First-principles data

When BeCdSnO₄ in P4̄2₁m is calculated with DFT (PBEsol), the formation energy per atom is -1.62 eV/atom.

We ran HSE06+D3 on BiSe₂ in C2/m and found that its calculated band gap is 1.33 eV.

When Fe₃Pt₂Pd₃ in P4̄m2 is calculated with r2SCAN meta-GGA, the theoretical density is 12.83 g cm⁻³, the average distance from each atom to its closest neighbor is 2.694 Å, the cell parameter a is 3.830 Å, the cell length c is 7.735 Å and the mean bond length between the Pd site and its 12 nearest neighbours is 2.720 Å.

We ran HSE12 on InZrN₂ in P4/mmm (on the lattice of YZrN2) and found that its calculated band gap is 0.00 eV.

When Ti2ZrSe2Te4 in P3m1 (-1.6% biaxial strain in the (0001) plane) is calculated with r2SCAN+rVV10, the lattice strain Δd/d_0 of the (0001) planes is 1.194 %.

When CrRu₂MgZn in Pmmn (+2.25% biaxial strain in the (100) plane, other dimensions held) is calculated with r2SCAN meta-GGA (remark: doubtful), the energy difference ΔE with respect to the unstrained lattice is 11.97 meV/atom.

We ran PET-MAD-S 1.6 (machine-learned potential) on LaCo₂B₂ in I4/mmm and found that its cell volume per atom is 13.1 A^3/atom.

When ErMg₂La in Fm3̄m is calculated with DFT (PBEsol) (remark: doubtful: the run may have ended in a false, metastable or unconverged electronic or spin state), the cell volume per atom is 28.8 A^3/atom.

When MgCu₂F₆ in P3̄1m is calculated with r2SCAN meta-GGA, the electronic DOS in a window of about ±0.2 eV centered on the Fermi energy is 1.021 states/eV per atom, the electron spin polarization in an energy window around E_F is -100 % and the largest local spin magnetic moment μ_spin is 0.774 μB.

We ran PBE0 on ZnCd4Se2Te3 in Cm and found that its calculated direct gap E_g,dir is 1.836 eV.

When inverse Heusler Fe2CoSi in F-43m is calculated with HSEsol, the cell volume per atom is 10.8 A^3/atom.

We ran mTASK on TlYbSe2 in P63/mmc and found that its CBM effective mass is 0.39 m_e.